[transition-state theory on rev-vdW-DF2//r2SCAN+rVV10 (no better than guessing on published processes)] a-Si3N4 [4.3 NH2 + 4.3 NH per nm²] in comparison with a-SiO2 [4.1 OH per nm²], initial uptake of (benzene)(1,3-cyclohexadiene)ruthenium with no inhibitor, P_prec = 10 Pa (remark: this method missed its lab check on sticking probabilities; first steps on ideal surfaces, not a film's selectivity; one patch of a glass that a learned potential made; the limits are for a further step that takes 1 s or no time; the slab has a lower form; this approach missed its lab check on selectivity; uptake on Si3N4 may be too low; uptake on SiO2 may be too low): lower limit of log10 of the uptake rate on Si3N4 over that on SiO2 (150 °C) = -19.0, lower limit of log10 of the uptake rate on Si3N4 over that on SiO2 (250 °C) = -18.0, lower limit of log10 of the uptake rate on Si3N4 over that on SiO2 (350 °C) = -16.2, upper limit of log10 of the uptake rate on Si3N4 over that on SiO2 (150 °C) = -9.9, upper limit of log10 of the uptake rate on Si3N4 over that on SiO2 (250 °C) = -5.3, upper limit of log10 of the uptake rate on Si3N4 over that on SiO2 (350 °C) = -2.1